First-principles data

compound & system & method & remark & result \\
\hline
clean AlAs(110) & band of the rock of CH3 bonded to C (mixed with the C-C stretch of CH3 bonded to C; the 3rd highest in wavenumber of 3 such; 3 modes per cell) at the reacting site after the step AsH2C(CH3)3(g) → AsHC(CH3)3* + H* (at two bonded surface atoms (bare Al and bare As)), simulation cell of 1.4 nm² & r²SCAN+rVV10 & the product may have lower forms & harmonic wavenumber of the band's lowest mode 942 cm-1; harmonic wavenumber of the band's highest mode 959 cm-1 \\
otherwise H-saturated Si(110) surface & band of the bend of SiH bonded to three Si (4 modes per cell) at the reacting site after the step SiH2Cl* → SiH* + HCl(g) (at two bonded surface atoms (Si-SiH2Cl and Si-H)), simulation cell of 1.3 nm² & r²SCAN+rVV10 & the product may have lower forms & harmonic wavenumber of the band's lowest mode 607 cm-1; harmonic wavenumber of the band's highest mode 639 cm-1 \\
(0001) face of beta-Si$_{3}$N$_{4}$ carrying 6.0 NH$_{2}$ sites and 6.0 NH sites per nm² & band of the rock of CH3 bonded to Si (the highest in wavenumber of 4 such; 2 modes per cell) at the reacting site after the step N-H* + SiMe3(NMe2) → N-SiMe2(NMe2)* + CH4, simulation cell of 1.5 nm² & r²SCAN+rVV10 & such values missed their lab check in r2SCAN+rVV10; the product may have lower forms & harmonic wavenumber of the band's lowest mode 843 cm-1; harmonic wavenumber of the band's highest mode 855 cm-1 \\
α-cristobalite SiO$_{2}$(101) slab bearing 4.9 single silanols (≡Si-OH) per square nanometer of surface & band of the Si-H stretch of SiH3 bonded to O (the higher in wavenumber of 2 such; 2 modes per cell) at the reacting site before the step O-SiH3* + H2O → O-SiH2(OH)* + H2 (earlier: SiH3(NiPr2) binds at O-H and loses NiPr2 as HNiPr2), simulation cell of 1.6 nm² & r²SCAN+rVV10 & such values missed their lab check in r2SCAN+rVV10 & harmonic wavenumber of the band's lowest mode 2234 cm-1; harmonic wavenumber of the band's highest mode 2248 cm-1; harmonic wavenumber (as seen by a field normal to the surface) 2235 cm-1; harmonic wavenumber (as seen by a field parallel to the surface) 2244 cm-1 \\
bare Ru(0001) & band of the rock of CH3 bonded to N (mixed with the antisymmetric deformation of CH3 bonded to N; the highest in wavenumber of 4 such; 4 modes per cell) at the reacting site after the step Hf(NMe2)4 → Hf(NMe2)3* + NMe2*, 1.0 nm² cell & r²SCAN+rVV10 & such values missed their lab check in r2SCAN+rVV10; the product may have lower forms & harmonic wavenumber of the band's lowest mode 1201 cm-1; harmonic wavenumber of the band's highest mode 1269 cm-1 \\
OH/H-terminated Ge(100)-(2×1) (one of each per dimer, all OH on the same side of the dimer row) & band of the Ge-H stretch of GeH bonded to three Ge (4 modes per cell), simulation cell of 1.3 nm² & r²SCAN+rVV10 & - & harmonic wavenumber of the band's lowest mode 2065 cm-1; harmonic wavenumber of the band's highest mode 2072 cm-1 \\
aminated monoclinic HfO2(001), with 3.8 bridging NH2 and 3.8 bridging OH per nm² & band of the twist of NH2 bonded to two Hf (mixed with the wag of NH2 bonded to two Hf; 4 modes per cell), 1.1 nm² cell & r²SCAN+rVV10 & such values missed their lab check in r2SCAN+rVV10 & harmonic wavenumber of the band's lowest mode 683 cm-1; harmonic wavenumber of the band's highest mode 692 cm-1 \\
hydroxylated α-Al$_{2}$O$_{3}$(0001) surface with 15.3 bridging OH groups per nm² & band of the bend of OH bonded to two Al (the highest in wavenumber of 3 such; 8 modes per cell) at the reacting site before the step O-H* + MoOCl4 → O-MoOCl3* + HCl, simulation cell of 1.4 nm² & r²SCAN+rVV10 & such values missed their lab check in r2SCAN+rVV10; less sure, as it couples to atoms that were held & harmonic wavenumber of the band's lowest mode 880 cm-1; harmonic wavenumber of the band's highest mode 971 cm-1; harmonic wavenumber (as seen by a field normal to the surface) 934 cm-1; harmonic wavenumber (as seen by a field parallel to the surface) 917 cm-1 \\
H/4H-SiC(000$\bar{1}$) (1 ML, C on-top sites) & band of the C-H stretch of CH bonded to three Si (12 modes per cell), simulation cell of 1.0 nm² & r²SCAN+rVV10 & - & harmonic wavenumber of the band's lowest mode 2981 cm-1; harmonic wavenumber of the band's highest mode 2986 cm-1 \\
H-saturated Si$_{0.5}$Ge$_{0.5}$(100)-(2×1) with one H per dimerized surface atom & band of the bend of GeH bonded to Ge and two Si (2 modes per cell) at the reacting site before the step Si-H* + HfCl4 → Si-HfCl3* + HCl, simulation cell of 1.2 nm² & r²SCAN+rVV10 & one random arrangement of the alloy & harmonic wavenumber of the band's lowest mode 555 cm-1; harmonic wavenumber of the band's highest mode 567 cm-1 \\